When an O atom (bonded to 2 Ga and 2 Zn; 3.15 Å from the defect) at an O vacancy (charge 0; the missing O was bonded to 2 In, 1 Ga and 1 Zn; nearest metals Ga at 1.5 Å, Zn at 1.8 Å, In at 2.0 Å, In at 2.5 Å and Zn at 3.3 Å) in amorphous InGaZnO4 (cooled at 3 K/ps) is calculated with HSE06 on r²SCAN geometries (remark: such values missed their lab check; a learned potential made the glass), the ¹⁷O NMR quadrupolar coupling parameter C_Q is 3.17 MHz. We ran rev-vdW-DF2 on the band of the twist of CH2 bonded to C and N (mixed with the rock of CH3 bonded to C; 3 modes per cell) at the reacting site before the step O-H* + O-Hf(NEtMe)3* → (O)2Hf(NEtMe)2* + HNEtMe (earlier: Hf(NEtMe)4 binds at O-H and loses NEtMe as HNEtMe) on a-SiO2 terminated by OH at an areal density of 4.1 nm⁻² (1.5 nm² supercell) (remark: such values missed their lab check in r2SCAN+rVV10; one small patch, and a learned potential made the glass) and found that its harmonic vibrational frequency (intensity-weighted average) is 1274 cm⁻¹.